Calculated properties

crystal & symmetry & system & functional & d_min(Cr–Cr) [Å] \\
\hline
Ni12CrGe5 & C2/m & close pair & r²SCAN & 3.456 \\